Calculated properties

crystal & case & method & remark & apparent activation barrier, referenced to the gas-phase reactant [eV] \\
\hline
the reaction HCOOH* → HCOO* + H* on Mo(110) precovered with 2.3 (Cp) per nm² & 1.75 nm² cell & rev-vdW-DF2 & this method missed its lab check on clean surfaces' barriers; any barrier to entering the layer is left out & -1.16 \\
dissociation of adsorbed CH3CH2I into adsorbed CH2CH2I and H on CH3-precovered Ru(0001) (5.9 CH3 per nm²) & 1.02 nm² of surface per periodic cell & optB88-vdW//rev-vdW-DF2 & the same calculation in rev-vdW-DF2 missed its lab check on clean surfaces' barriers; any barrier to entering the layer is left out; the saddle is mainly another motion than the bond's breaking; further bonds break past the saddle; the top lies below the separated reactants or products & -1.05 \\